First-principles data

At the r2SCAN+U level, CrZr2O6 (space group P-1) shows a net magnetic moment μ of 0.22 μB/atom.
According to DFT (r2SCAN), Pd6Au5Bi (space group Immm) has a crystallographic density D_x of 15.11 g/cc, an energy above the convex hull of competing phases of 0 meV per atom, a cohesive energy of the solid of 3.82 eV per atom and a density of states at the Fermi level of 0.30 per eV per atom.